[PBEsol] NbRbCl₆(11-20) surface (#148), 9.4 Å film: E_vac − E_VBM = 7.45 eV
[optB88-vdW] PtSe2 (R-3m), sheet, 1 layer: E_vac − E_VBM = 5.82 eV
[r²SCAN] K5HBr4 (I4/mmm), (100) surface, 9.2 Å film: E_vac − E_VBM = 4.62 eV
[r²SCAN] Mo2Se3Te, neutral Se-on-Te antisite in a sheet, 36-atom cell (remark: doubtful): E_vac − E_VBM = 5.64 eV
[TASK] SnAgSb(110) surface (#216), 7.1 Å film: E_vac − E_VBM = 4.12 eV
[r²SCAN] TlKO₂(11-20) surface (#166), 8.6 Å film: E_vac − E_VBM = 4.78 eV
[PBEsol] Zr2TiGeO8 (Cmmm), (010) surface, 10.0 Å film: E_vac − E_VBM = 6.82 eV
[HSE06] TiTaO4 (P2/c), (010) surface, 5.6 Å film: E_vac − E_VBM = 5.38 eV
[PBEsol] CdO (I4/mcm), (101) surface, 8.0 Å film: E_vac − E_VBM = 5.39 eV
[r²SCAN] Li₂TeI₆, neutral Te vacancy in a sheet, 63-atom cell: E_vac − E_VBM = 5.96 eV
[r²SCAN] ordered Rb₀.₅Li₀.₅Cl(100) surface (#63), 8.2 Å film: E_vac − E_VBM = 6.67 eV
[HSE06+D3] Hf3S2Se2Te2 (C2), sheet, 2 layers: E_vac − E_VBM = 5.76 eV
[LDA] ZrTi2Sn2S10 (C2/m), sheet, 2 layers: E_vac − E_VBM = 6.55 eV
[r²SCAN] AuSc₃O₆(100) surface (#2), 9.6 Å film: E_vac − E_VBM = 5.88 eV
[vdW-DF2] AlIn₃N₃P(11-20) surface (#156), 3.5 Å film: E_vac − E_VBM = 5.40 eV
[MS1] ZnBeS₂(11-20) surface (#8), 7.2 Å film: E_vac − E_VBM = 6.48 eV